r2SCAN on HSE06 geometries predicts that a defect pair of gallium-site magnesium and gallium-site boron in wurtzite GaN in P63mc, #186 (charge 0, spin 1/2, about C1 symmetry, nucleus: Ga with 4 N at 1.88 to 1.95 Å, 1.94 Å from the atom with the most spin) (remark: the isotropic part lacks core polarization; in a test radical the isotropic part was over 25% off the all-electron value) has a Fermi contact term for ⁶⁹Ga of -97.8 MHz and a ⁶⁹Ga anisotropic hyperfine parameter b (A∥ = a + 2b) of 1.50 MHz.